Q: What does HSE06@PBE give for B2NP in R3m?
A: The calculated E_g^dir is 2.303 eV.

Measurements on bulk CsBr (CsCl type, Pm-3m) find a band gap of 7.3 eV (mostly low-temperature values).
Task: estimate the DFT (PBEsol) result for the (001) surface of rock-salt CsBr in Fm-3m (14.4 Å film).
Answer: calculated E_g^dir 4.270 eV